SCAN predicts that LiH (space group Fm-3m) has a polycrystalline shear modulus G of 44.7 GPa, a polycrystalline elastic modulus E of 94.9 GPa, a Poisson's ratio of a randomly oriented polycrystal of 0.0621, a c11 of 83.6 GPa, a c12 of 12.4 GPa and a c13 of 12.4 GPa. Experiment gives it a shear modulus of 35.6 GPa (polycrystal, 298 K, 7Li isotope, ultrasound), a Young's modulus of 78.1 GPa (polycrystal, 298 K, 6Li isotope, ultrasound), a Poisson's ratio of 0.086 (polycrystal, 298 K, 6Li isotope, ultrasound), a C11 of 66.8 GPa (single crystal, 298 K, 7Li isotope, adiabatic) and a C12 of 14.85 GPa (single crystal, 298 K, natural Li isotopes, adiabatic). r²SCAN with HSE06 band edges gives Sb on Ge's site in BaGa2Ge2O8 (space group P21/c) (site 4e at 0.44 0.7 0.07) a classical barrier for nonradiative hole capture in charge state 0 of 0.52 eV. r²SCAN + spin-orbit coupling gives orthorhombic RaMnF4 (space group #36) a Mn orbital moment for magnetization along the c axis of 0.002 μB and an orbital moment μL of Mn for spins parallel to [−0.55 1 0] of 0.002 μB. DFT (r2SCAN) predicts that a neutral Nb vacancy (VNb) in hexagonal MnNb3Se6 (space group #182) (Wyckoff position 4f (1/3, 2/3, 0.0), Nb-rich conditions) has a formation energy without structural relaxation of 4.58 eV. r²SCAN + spin-orbit coupling gives tetragonal ScCrRh4Ga2 (space group #123) a magnetic anisotropy constant K of 0.076 MJ/m³ and a magnetocrystalline anisotropy energy of 0.054 meV per magnetic atom. DFT (r2SCAN) predicts that orthorhombic VNiRhIr (space group #47) has a Ni quadrupolar asymmetry parameter ηQ of 0.01. r²SCAN+U predicts that rhombohedral MnIO2 (space group #166) has a daylight transmittance of a 10 nm film of 71 %. DFT (r2SCAN) gives Pd2Ag3Au2 (space group C2/m) an electric field gradient Vzz at Au of -3.70 ×10²¹ V/m² and an Au quadrupolar asymmetry parameter ηQ of 0.71. DFT (r2SCAN) gives monoclinic GaAl2P3 (space group #9) a √⟨u²⟩ per Cartesian component for Ga at 0 K of 0.042 Å, a √⟨u²⟩ per Cartesian component for Al at 0 K of 0.051 Å and a √⟨u²⟩ per Cartesian component for P at 0 K of 0.047 Å. r²SCAN + spin-orbit coupling gives orthorhombic Ti3Co4Ge4 (space group #71) a magnetic anisotropy constant K of 0.17 MJ/m³ and a magnetocrystalline anisotropy energy of 0.040 meV per magnetic atom. hybrid DFT (HSE06) gives double perovskite Ba2MgOsO6 a calculated bandgap of 0.80 eV. DFT (r2SCAN) gives monoclinic Cd2Si2As3P (space group #5) a √⟨u²⟩ per Cartesian component for Cd at 298 K of 0.118 Å, a √⟨u²⟩ per Cartesian component for Si at 298 K of 0.087 Å, a √⟨u²⟩ per Cartesian component for As at 298 K of 0.092 Å and a √⟨u²⟩ per Cartesian component for P at 298 K of 0.091 Å. r²SCAN with HSE06 band edges predicts that a native O interstitial (O(i)) in monoclinic Sc2O3 has a zero-phonon transition energy for electron capture by the q = +1 defect of 4.35 eV, a lattice relaxation energy for electron capture by the +1 charge state of 1.49 eV, a peak emission energy Eem for electron capture at charge +1 (if radiative) of 2.86 eV and a luminescence band width at 300 K for capture of an electron by the defect with charge +1 of 0.76 eV. DFT (r2SCAN) predicts that ramsdellite MnO2 has an AFM ordering temperature (TN) of 77 K, a mean-field transition temperature TMF of 186 K, a Weiss constant θ of -176 K, a magnon bandwidth of 37 meV, a maximum spin-wave velocity of 8.7 km/s and a lowest magnon propagation speed of 1.7 km/s. In experiments on MnO2 (phase not stated), the Néel temperature is 92 K and the Curie-Weiss temperature is -480 K. r²SCAN shifted to the HSE06 gap predicts that hexagonal RbOsO3 (space group #194) has a refractive index for 589 nm light polarised normal to the c axis of 2.02 and a nc(589 nm) of 5.80. r²SCAN + spin-orbit coupling gives V6PtAs (space group Pm-3) a magnetic anisotropy constant K of 0.096 MJ/m³ and a magnetocrystalline anisotropy energy of 0.032 meV per magnetic atom. HSE06 + spin-orbit coupling predicts that holes in the valence band of cubic Cs2PdI6 (space group #225) has a maximum power factor divided by relaxation time at 300 K with a Seebeck coefficient magnitude of at least 100 μV/K of 16 ×10¹⁰ W/(m K² s). r²SCAN + spin-orbit coupling gives orthorhombic Pb2Mn2O5 (space group #62) a magnetic anisotropy constant K of 0.29 MJ/m³. HSE06 + spin-orbit coupling predicts that hexagonal Sr3SbN (space group #194) has an intrinsic Seebeck coefficient at 900 K of 62 uV/K. DFT (r2SCAN) gives cubic Fe13Si3 (space group #221) a colour coordinate b* of 3 and a metric chroma C*ab of 3. r²SCAN + spin-orbit coupling gives trigonal AgMnScCl6 (space group #163) a Mn orbital moment for magnetization along the c axis of 0.005 μB and a Mn orbital moment for magnetization along [1 −1 0] of 0.004 μB. r²SCAN+rVV10 gives iridium-193 Mössbauer spectra of rhombohedral Tb7IrBr12 (space group #148) an Ir quadrupole splitting of -0.11 mm/s, an electric field gradient Vzz at Ir of -0.74 ×10²¹ V/m² and an Ir quadrupolar asymmetry parameter ηQ of 0.00. r²SCAN+rVV10 predicts that monoclinic MnP2S6 (space group #5) has a S rms displacement from equilibrium along a, ⟨u_a²⟩^(1/2), at 298 K of 0.101 Å, an RMS atomic displacement (S, b axis, 298 K) of 0.102 Å and a root-mean-square displacement of sulfur along the c axis at 298 K of 0.122 Å. r²SCAN with HSE06 band edges predicts that substitutional Na on the Ba site (NaBa) in mazorite (Ba3(PO4)2) (6c site at fractional coordinates (0, 0, 0.21), growth optimized for forming this defect) has an energy of defect formation with the Fermi level at the gap centre of -1.07 eV.